First-principles data

LDA run on Sr3In2SnGe [Imm2], on the lattice of Sr3Al2SnGe finished: density of electronic states g(E) within roughly 0.2 eV on either side of the Fermi level = 0.302 states/eV per atom
r²SCAN run on tetragonal Pd2AuZn3 [P4/mmm], at 5 GPa finished: density of electronic states g(E) within roughly 0.2 eV on either side of the Fermi level = 0.277 states/eV per atom
optB86b-vdW run on CuAg2In [I4/mmm] finished: density of electronic states g(E) within roughly 0.2 eV on either side of the Fermi level = 0.305 states/eV per atom, mean magnitude of the group velocity on the Fermi surface = 11.60 10⁵ m/s
r2SCAN+SOC run on tetragonal ScTi2Si2 [P4/mbm] finished: density of electronic states g(E) within roughly 0.2 eV on either side of the Fermi level = 1.012 states/eV per atom
AM05 run on Sc2CSb [P63/mmc] finished: density of electronic states g(E) within roughly 0.2 eV on either side of the Fermi level = 0.282 states/eV per atom
GGA-PBEsol run on trigonal La2Cu2GeSn [P3m1], on the lattice of Y2Cu2GeSn finished: density of electronic states g(E) within roughly 0.2 eV on either side of the Fermi level = 0.171 states/eV per atom
GGA-PBEsol run on cubic HfV3C4 [Pm-3m] finished: density of electronic states g(E) within roughly 0.2 eV on either side of the Fermi level = 0.531 states/eV per atom, Voigt–Reuss–Hill shear modulus = 203.6 GPa, aggregate Young's modulus Y (VRH) = 495.6 GPa, elastic stiffness coefficient c11 = 622.6 GPa, elastic stiffness coefficient c12 = 126.6 GPa, elastic stiffness coefficient c44 = 178.4 GPa
HSE06 run on tetragonal SrNiSi [P4/nmm], +1% biaxial strain in the (001) plane, other dimensions held finished: density of electronic states g(E) within roughly 0.2 eV on either side of the Fermi level = 0.545 states/eV per atom, energy relative to the unstrained structure = 1.762 meV atom⁻¹, average in-plane stress (σxx + σyy)/2 (tensile > 0) = 0.700 GPa
HSE06+D3(BJ) run on trigonal TaHfMoS6 [P3m1] finished: density of electronic states g(E) within roughly 0.2 eV on either side of the Fermi level = 0.216 states/eV per atom
LDA run on tetragonal Sr2IrZnC [P4/mmm] finished: density of electronic states g(E) within roughly 0.2 eV on either side of the Fermi level = 0.505 states/eV per atom
r²SCAN run on tetragonal Nb2VRh [P4/mmm], +4.5% biaxial strain in the (001) plane finished: density of electronic states g(E) within roughly 0.2 eV on either side of the Fermi level = 0.912 states/eV per atom, mean magnitude of the group velocity on the Fermi surface = 3.138 10⁵ m/s, energy relative to the unstrained structure = 59.48 meV atom⁻¹, average in-plane stress (σxx + σyy)/2 (tensile > 0) = 12.67 GPa
GGA-PBEsol run on tetragonal PtNiAl2 [P4/mmm] finished: density of electronic states g(E) within roughly 0.2 eV on either side of the Fermi level = 0.374 states/eV per atom, mean magnitude of the group velocity on the Fermi surface = 7.175 10⁵ m/s, direction-averaged Drude plasma frequency = 6.952 eV, ħω_p,ab = 7.044 eV, Drude plasma energy ħω_p along the c axis = 6.763 eV, direction-averaged ρλ = 8.350 10⁻¹⁶ Ω m²